Calculated properties

Formula & Symmetry & System & Functional & Remark & Result & measured \\
\hline
ZrGeO$_{4}$ & #113 & - & PBE & - & hole effective mass (harmonic mean over directions) 1.999 mₑ & - \\
4H-SiC & - & - & GFN1-xTB (tight binding) & - & hole effective mass (harmonic mean over directions) 1.030 mₑ & hole mass 1 m_e (4H, density-of-states) \\
Pb$_{5}$S$_{4}$Se & #119 & - & PBEsol & doubtful & hole effective mass (harmonic mean over directions) 0.592 mₑ & - \\
Y3TaO7 & Cmcm & - & PBE & - & hole effective mass (harmonic mean over directions) 1.753 mₑ & - \\
Zn6SeSTe4 & C222 & - & PBE & - & hole effective mass (harmonic mean over directions) 0.195 mₑ & - \\
Pb$_{2}$ScNbO$_{6}$ & #25 & - & LDA & doubtful & hole effective mass (harmonic mean over directions) 0.514 mₑ & - \\
PbLa$_{2}$TiO$_{6}$ & #155 & at 6 GPa & LDA & - & hole effective mass (harmonic mean over directions) 1.957 mₑ & - \\
SrCdF$_{4}$ & #123 & - & PBE & doubtful & hole effective mass (harmonic mean over directions) 2.056 mₑ & - \\
AuGaBr$_{4}$ & - & nanosheet, on the lattice of AgGaBr4 & PBE & doubtful & hole effective mass (harmonic mean over directions) 2.190 mₑ & - \\
tetragonal NaNbO3 & P4/mbm & +1% biaxial strain in the (100) plane & WC & doubtful & hole effective mass (harmonic mean over directions) 1.670 mₑ & - \\
Cd$_{2}$SeTe & #8 & -1% biaxial strain in the (001) plane & PBEsol & doubtful: the gap is so narrow that the bands may be inverted & hole effective mass (harmonic mean over directions) 0.121 mₑ & - \\
RbO & #71 & - & LDA & - & hole effective mass (harmonic mean over directions) 2.168 mₑ & - \\
stishovite (SiO2) & P42/mnm & +6.75% shear strain between [001] and [110] & r2SCAN & - & hole effective mass (harmonic mean over directions) 1.231 mₑ & - \\
BaPb$_{2}$S$_{3}$ & #164 & - & GLLB-SC & doubtful & hole effective mass (harmonic mean over directions) 0.336 mₑ & - \\
Zn$_{2}$InGaO$_{5}$ & #194 & +4.5% biaxial strain in the (0001) plane, other dimensions held & PBE & - & hole effective mass (harmonic mean over directions) 3.175 mₑ; energy relative to the unstrained structure 44.13 meV/atom; average in-plane stress (σ$_{xx}$ + σ$_{yy}$)/2 (tensile > 0) 11.72 GPa & - \\
Al$_{4}$TeSe$_{2}$S & #160 & - & LDA & - & hole effective mass (harmonic mean over directions) 0.301 mₑ; polycrystalline shear modulus in the Voigt-Reuss-Hill approximation 18.92 GPa; isotropic Young's modulus in the Voigt–Reuss–Hill (VRH) scheme 47.70 GPa; elastic stiffness c11 93.98 GPa; elastic stiffness c12 25.37 GPa & - \\
Li2TaVO6 & R-3 & - & r2SCAN & doubtful & hole effective mass (harmonic mean over directions) 1.887 mₑ & - \\
SC16 AlAs & - & - & LDA & doubtful: the gap is so narrow that the bands may be inverted & hole effective mass (harmonic mean over directions) 0.089 mₑ & - \\
MgZnO$_{2}$ & #156 & +2% biaxial strain in the (0001) plane & LDA & - & hole effective mass (harmonic mean over directions) 0.947 mₑ; energy relative to the unstrained structure 5.334 meV/atom; average in-plane stress (σ$_{xx}$ + σ$_{yy}$)/2 (tensile > 0) 3.610 GPa & - \\
LaYAl2O6 & I-42m & - & PBE & doubtful & hole effective mass (harmonic mean over directions) 1.120 mₑ & - \\
MgCdZn$_{2}$S$_{4}$ & #38 & +2.4% biaxial strain in the (010) plane & WC & - & hole effective mass (harmonic mean over directions) 0.417 mₑ & - \\
In$_{2}$Ga$_{3}$AlN$_{6}$ & #156 & - & r2SCAN+rVV10 & - & hole effective mass (harmonic mean over directions) 0.547 mₑ & - \\
rock-salt NaBr & Fm-3m & -2.4% biaxial strain in the (001) plane & PBEsol & - & hole effective mass (harmonic mean over directions) 0.920 mₑ; energy relative to the unstrained structure 5.389 meV/atom; average in-plane stress (σ$_{xx}$ + σ$_{yy}$)/2 (tensile > 0) -1.457 GPa & - \\
SrCaPt$_{3}$O$_{8}$ & #160 & - & PBE & - & hole effective mass (harmonic mean over directions) 2.754 mₑ & - \\